Simulation summary

r2SCAN+rVV10 run on La7SbS5 (Cmcm) finished: mean atomic volume = 27.5 Å³/atom
r2SCAN+U run on monoclinic CrK₂O₃ (C2/c, no. 15) finished: mean atomic volume = 15.3 Å³/atom
r2SCAN run on hexagonal CSV₂ (P6₃/mmc, no. 194) finished: mean atomic volume = 11.3 Å³/atom
r2SCAN run on tetragonal Ca₂Ga₂Sr (P4/mbm, no. 127) finished: mean atomic volume = 30.0 Å³/atom
r2SCAN+rVV10 run on monoclinic AsSb₃Sn (Cc, no. 9) finished: mean atomic volume = 31.0 Å³/atom
r2SCAN+U run on tetragonal CuFeMg₃₀O₃₂ (P4/mmm, no. 123) finished: mean atomic volume = 9.3 Å³/atom
r2SCAN run on rhombohedral Ga₁₂Pt₆Sr (R3̄m, no. 166) finished: mean atomic volume = 17.2 Å³/atom
r2SCAN run on PdIn3Sn (C2/m) finished: mean atomic volume = 24.3 Å³/atom